According to r2SCAN+rVV10, the (0001) face of β-Si$_3$N$_4$, starting from 6.0 F nm⁻² and 6.0 NH nm⁻², following replacement of 4.0 N nm⁻² at a ratio of 3 F per N (periodic surface cell, 1.50 nm² in area) (remark: a rebuilt layer, which a real surface needn't reach) has a ΔE$_{vac}$ vs. the unmodified surface (referenced to the potential deep in the slab) of 1.24 eV.
At the ωB97X-D3(BJ) level, gaseous AlMe(OMe) (name: methoxo(methyl)aluminium) shows an Al partial atomic charge (Hirshfeld) of 0.43 e, a sum of Hirshfeld atomic charges over the CH3 ligand of -0.17 e, a q$_{Hirshfeld}$(OMe) of -0.26 e, a Hirshfeld spin population ρ$_{spin}$(Al) of 0.77, a sum of Hirshfeld atomic spin populations over the methyl ligand of 0.15 and a sum of Hirshfeld atomic spin populations over the methoxo ligand of 0.08.
At the ωB97M-V/SMD//B3LYP-D4 level, the fourth transition state in the aqueous oxidation of the Ge-Sn bond of GeF3-SnH3 (a cluster model of GeSn) by H2O2 (3 further explicit waters, etchant at 1 mol/L, multistep oxidation; at this point: Sn-O forms and Sn-O breaks) shows an intrinsic atomic orbital (IAO) charge on the Ge center of 1.00 e and an IAO partial charge of the leaving tin atom of 1.08 e.
At the scalar-relativistic LDA level, the chromium–zinc neutral-atom pair in isolation (collision: head-on, energy: CM frame, electronic state: lowest found) (remark: not checked against measurements) shows a r$_{min}$ at 1 eV of 1.928 Å, a r$_{min}$ at 3 eV of 1.758 Å, a r$_{min}$ at 10 eV of 1.501 Å, a r$_{min}$ at 30 eV of 1.237 Å, a r$_{min}$ at 100 eV of 0.966 Å and a r$_{min}$ at 300 eV of 0.733 Å.